| crystal | symmetry | theory | reflectance at 450 nm [%] | reflectance at 550 nm [%] | reflectance at 633 nm [%] | reflectance at 650 nm [%] |
|---|---|---|---|---|---|---|
| orthorhombic Ti5Ru6Sn | No. 71 | r²SCAN | 60 | 59 | 57 | 57 |
| rhombohedral Au6Zn12Ga | No. 148 | r²SCAN | 73 | 73 | 71 | 70 |
| rhombohedral Co3Al4 | No. 166 | r²SCAN | 46 | 49 | 45 | 45 |
| orthorhombic Pd4AuTe | No. 65 | r²SCAN | 55 | 62 | 62 | 62 |
| LaZn | Pnma | r²SCAN | 60 | 66 | 64 | 63 |
| tetragonal Ti3Co2 | No. 123 | r²SCAN | 53 | 49 | 48 | 48 |
| ErCo2Ge2 | I4/mmm | r²SCAN | 44 | 41 | 45 | 45 |
| rhombohedral MgCu4Ge2 | No. 166 | r²SCAN | 47 | 60 | 64 | 66 |